DFT results

Formula, Symmetry, Case, Method, Remark, Result, experiment
"monolayer MoS2, with one top S in 16 missing", -, "etch step Br2(g) → Br (held as an anion, near the surface but with no covalent bond to it) + Br (on 3 Mo) (Br2 breaking its Br-Br bond), 1.40 nm² cell", r2SCAN+rVV10, not checked against measurements, ΔE_rxn from isolated reactants to product -2.07 eV, -
the reaction (EtCp)* → cyclo[C(CHCH3)CHCHCHCH]* + H* on Ru(10-11), -, -, r2SCAN+rVV10//rev-vdW-DF2, the same calculation in rev-vdW-DF2 missed its lab check; the top lies below the separated reactants or products, "forward barrier Ea,fwd, referenced to the adsorbed reactant -0.03 eV", -
"initially bare Si0.5Ge0.5(100), with buckled dimers (p(2×2)), after adsorbing 3.3 HCl per nm²", -, in-plane supercell area: 1.23 nm2, rev-vdW-DF2//r2SCAN+rVV10, one random arrangement of the alloy; r2SCAN+rVV10 missed its lab check on level shifts, "shift of the vacuum level from the unmodified surface, relative to the potential deep in the slab 0.43 eV", -
gas-phase reaction Zn(OEt)2 → ZnH(OEt) + MeCHO, -, -, PBE0-D3(BJ), not checked against measurements, "heat of reaction at 298 K (ΔH, negative if exothermic) 85.1 kJ/mol; ΔS of reaction at T = 298 K and p = 1 bar 174 J/(mol K)", -
the gas-phase dissociative electron attachment e⁻ + RuEt(CO) → Ru(CO) + C2H5⁻, -, -, r2SCAN-D4//ωB97X-D3(BJ), not checked against measurements, thermodynamic threshold energy at 0 K 2.81 eV, -
bare Cu(111) surface, -, "reaction SiMe3(OMe) → SiMe3* + OMe* (SiMe3(OMe) = methoxytrimethylsilane), 0.88 nm² periodic slab model", r2SCAN+rVV10, this method missed its lab check on barriers, activation energy Ea referenced to the adsorbed state 1.38 eV; ETS − E(separated reactants) 0.69 eV, -
FCC Cu(111)–HCP Ru(0001) contact, -, "stack given from the bottom upwards, 16:13 matched surface cells, coherency strain up to 1.9%, azimuthal misorientation 14° between successive crystals' close-packed rows", r²SCAN, an idealized interface, areal Bader charge density of the bottom Cu 0.1 e/nm²; net Bader charge per unit area of the upper Ru -0.1 e/nm², -
MgRh6P4, P-6m2, r2SCAN-relaxed structure, PBEsol + Boltzmann transport with a constant mean free path, the same calculation in r2SCAN missed its lab check; the mean Hall coefficient's sign depends on the scattering that is assumed, "ordinary RH at 295 K (H ∥ a, low-field limit, negative if electron-like) -3.72 ×10⁻¹⁰ m³/C; low-field ordinary RH (295 K, H ∥ c) 7.97 ×10⁻¹⁰ m³/C; directional mean of the ordinary Hall coefficient for ωcτ ≪ 1 at 295 K (RH < 0 for electrons) 0.175 ×10⁻¹⁰ m³/C", -
PtAl2, Fm-3m, "one F atom captured by the Al monovacancy, F adjacent to 2 Al, after one Pt hops from its regular site into the Al vacancy", r²SCAN, -, closest F-Al contact 1.83 Å; distance from F to the nearest ideal Pt lattice site (vacant) 1.32 Å, -
W5Si3, I4/mcm, "interstitial Si, Si-Si dumbbell on Si's site, oriented about ⟨001⟩", PBEsol + dilute-defect thermodynamics with r2SCAN vibrations, not checked against measurements, "log10 ceq (per lattice site) at 400 °C, stoichiometric composition -35.8; log10 of the equilibrium defect concentration per lattice site at 400 °C with 0.2 at.% excess Si -32.1; log10 of the equilibrium defect concentration per lattice site at 400 °C with 0.2 at.% excess W -37.6", -
CHNH on Si-terminated TiSi(210) (b < c < a setting), -, -, RPBE//rev-vdW-DF2, the same calculation in rev-vdW-DF2 missed its lab check, "energy of formation from CH4(g), NH3(g) and H2(g) 1.94 eV", -
crystalline InF3, R-3c, etch reaction InF3(s) + Hhfac(g) → InF2(hfac)(g) + HF(g), r2SCAN+rVV10, -, overall reaction energy per atom removed 2.85 eV, -
the gas-phase reaction Ru(dmbd)(CO)2 + Si(OH)(NH2)3 → RuH(OSi(NH2)3)(dmbd)(CO)2, -, "second reactant: a molecular model of a silanol on nitride; surface modeled: silicon nitride; dmbd: 2,3-dimethylbutadiene", r2SCAN-D4//ωB97X-D3(BJ), "not checked against measurements; part of the path wasn't followed, so the barrier may be higher", "Δ‡H at 298 K (singlet PES, referenced to separated reactants) 71.6 kJ/mol", -
amorphous In-Ga oxide (In:Ga = 2:1), -, "O atom (bonded to 2 In and 2 Ga; 3.81 Å from the defect) at interstitial H (charge -1; as a hydroxyl; nearest metals Ga at 2.4 Å, In at 2.5 Å, Ga at 2.6 Å, In at 2.6 Å and In at 2.7 Å)", r²SCAN, "not checked against measurements; a learned potential made the glass; metals trap two of the electrons, and in HSE06 such forms are almost never as stable as charge +1; without the cell's charged background, about 0.2 eV higher per unit of positive charge; with the core hole its sign may differ", "initial-state contribution to the O 1s binding energy shift from the average over O atoms in the defect-free film 0.02 eV; O 1s binding energy shift in the initial-state approximation, relative to the same atom without the defect 0.21 eV", -
Zr2Al3, Fdd2, -, rev-vdW-DF2, -, "ΔHf(298 K), harmonic approximation -0.522 eV atom⁻¹", -
"electron-induced cleavage of a free TeCl(NH2) molecule into neutral TeCl, the NH2⁺ fragment ion and 2 outgoing electrons", -, -, PBE0-D3(BJ)//ωB97X-D3(BJ), not checked against measurements, thermodynamic threshold energy at 0 K 13.42 eV, -
Ni2Si, Pnma, "Al_Ni center, Ni site, Wyckoff 4c, nearest neighbor Si, dNN = 2.32 Å", LAK + defect scattering theory, not checked against measurements, "average residual resistivity per at.% over crystal directions, dilute limit 14.9 μΩ cm per at.%", -
reduced-density amorphous InGaZnO4 (ρ = 4.75 g cm⁻³), -, "In atom (with a share of the trapped electrons; neighbours O at 2.09, 2.18, 2.26 and 2.38 Å; nearest metal In at 2.84 Å; 1.64 Å from the defect) at an O vacancy holding one H (charge -1; as H on metal; the missing O was bonded to 3 In; nearest metals In at 1.6 Å, In at 1.9 Å, In at 2.1 Å, Zn at 3.0 Å and Zn at 3.3 Å)", LAK ΔSCF on r2SCAN geometries, "not checked against measurements; a learned potential made the glass; it may ionize in a larger cell; metals trap two of the electrons, and in HSE06 such forms are almost never as stable as charge +1; without the cell's charged background, about 0.2 eV higher per unit of positive charge", ΔBE(In 3d) relative to the In mean in the defect-free film -0.97 eV, -
Dy2O3, Ia-3, S_O center, DD-RSH-CAM, a charge may not be stable; the host's gap may be too wide; 4f levels left out, (-/2-) level relative to the valence band maximum 6.68 eV; (-/2-) level's depth below the conduction band minimum 0.05 eV, -
Al3Ta, I4/mmm, "(211) surface, outer planes as cut: Al/Al/Ta/Al at depths of 0.0/0.4/0.8/1.3 Å, axes: 3.8 × 3.8 × 8.6 Å", rev-vdW-DF2, not checked against measurements, E_vac − EF 4.6 eV, "Al3Ta (phase not stated): work function 3 eV (1500 K, approximate)"
gas-phase reaction MoH2(EtCp)2 → MoH2(EtCp) + EtCp, -, -, a collision-limit estimate on CCSD(T)//PBE0-D3(BJ) with Lindemann falloff, not checked against measurements; a ground state's spin is unsure; the products need a change of spin, "upper bound on the rate constant as log10(k/s⁻¹), 300 °C, 100 Pa N2 -24.2", -
"otherwise clean Si(001)-2×1, with one As atom just under the site", -, "reaction H* + H* → H2(g) (recombinative desorption) at the two atoms of one dimer (Si-H and Si-H), 2.36 nm² cell", r2SCAN+rVV10, not checked against measurements, "overall reaction energy, products separated 2.14 eV; surface reaction energy excluding product desorption 2.09 eV; desorption energy of the gaseous product 0.06 eV", -
theta-CuGa2, P4/mmm, r2SCAN-relaxed structure, LAK, -, "ρλ along the a axis at constant λ 9.17 ×10⁻¹⁶ Ω m²; ρλ along the c axis at constant λ 14.7 ×10⁻¹⁶ Ω m²; ρλ product (constant mean free path, from the direction-averaged conductivity) 10.5 ×10⁻¹⁶ Ω m²", -
COH adsorbed on N-terminated ε-TaN(10-11), -, -, RPBE//rev-vdW-DF2, the same calculation in rev-vdW-DF2 missed its lab check, "energy of formation from CH4(g), H2O(g) and H2(g) 1.48 eV", -